Computed values

DFT (PBEsol) run on Cs₂AgCuBr₆ in I4/mmm finished: bulk modulus K = 17 GPa
MS1 run on In₂Al₂NSb₃ in Pmm2 finished: density of states within about 0.2 eV of the Fermi energy = 0.119 states/eV per atom
r2SCAN+D3(BJ) run on 2H-tantalum disulfide, under biaxial strain of -0.5% in the (0001) plane finished: a = 3.302 angstrom, length of lattice vector c = 12.12 angstrom, mass density = 7.114 g/cm^3, nearest-neighbor distance averaged over all atoms = 2.461 angstrom, shortest S–X distance (X in the first shell) = 2.461 angstrom, longest S–X distance (X = first-shell neighbor) = 2.461 angstrom [experiment: unstrained TaS2 (hexagonal, P63/mmc): a = 3.314 Å, density 6.86 g/cm³]
TPSS run on BiVCl₆ in R3̄, under uniaxial strain of +2% in the [0001] direction finished: total magnetic moment per atom = 0.25 μB per atom